We ran r2SCAN on Y3O [R-3c, rhombohedral] and found that its density is 5.04 g/cm³.
We ran r2SCAN+rVV10 shifted to the HSE06 gap on Fr2VS2 [Ibam, orthorhombic] and found that its calculated onset above band gap is 0.09 eV, its onset of direct absorption at 10 per μm is 1.73 eV, its direct absorption at 589 nm is 1.9 per μm and its efficiency of an ideal solar cell 0.5 μm thick by direct absorption is 29.9 %.
We ran r2SCAN+rVV10 on RbKBa2Br6 [R3, rhombohedral] and found that its field gradient Vzz (Rb) is 2.01 ×10²¹ V/m², its field gradient's asymmetry (Rb) is 0.00, its quadrupole coupling size (Rb) is 6.49 MHz, its highest NQR line (Rb) is 3.25 MHz, its field gradient Vzz (K) is 0.56 ×10²¹ V/m² and its field gradient's asymmetry (K) is 0.00.
We ran r2SCAN on LaCuGe2 [Cmcm, orthorhombic] and found that its states at the Fermi level per eV per atom of its element (La 5d) is 0.33, its states at the Fermi level per eV per atom of its element (La 4f) is 0.082, its states at the Fermi level per eV per atom of its element (Cu 3d) is 0.090, its states at the Fermi level per eV per atom of its element (Ge 4s) is 0.043 and its states at the Fermi level per eV per atom of its element (Ge 4p) is 0.22.
We ran r2SCAN on La2MgSn [P4/mmm, tetragonal] and found that its mean Bader charge (La) is 0.94 e, its mean Bader charge (Mg) is 0.05 e and its mean Bader charge (Sn) is -1.93 e.
We ran r2SCAN on TmZn5 [P6_3/mmc, hexagonal] and found that its mean Bader basin volume (Tm) is 16.5 Å³ and its mean Bader basin volume (Zn) is 16.2 Å³.
We ran r2SCAN+U on CrMoO4F [P4/nmm, tetragonal] and found that its electrons per atom (filled shells, F 2p) is 5.6 and its band centre from the valence band top (filled shells, F 2p) is -4.20 eV.
We ran r2SCAN on Mg3Pd2Ga [P4/mmm, tetragonal] and found that its resistivity times mean free path along worst axis is 12.9 ×10⁻¹⁶ Ω m².